ScP [F-43m] | r2SCANh | calculated bandgap 2.5 eV; vs experiment: ScP (Fm-3m): band gap = 1.1 eV